DFT results

## Al₃GaP₄ [P4̄3m], substitutional Mn impurity at the Al site, ordered phase of the alloy
DD-RSH-CAM results
remark: this charge state isn't settled
distance from the Mn atom to its nearest neighbour, P (charge +1): 2.45 Å
displacement of the Mn atom from the lattice site (charge +1): 0.02 Å
distance from the Mn atom to its nearest neighbour, P (charge 0): 2.46 Å
displacement of the Mn atom from the lattice site (charge 0): 0.00 Å
distance from the Mn atom to its nearest neighbour, P (charge -1): 2.48 Å
displacement of the Mn atom from the lattice site (charge -1): 0.00 Å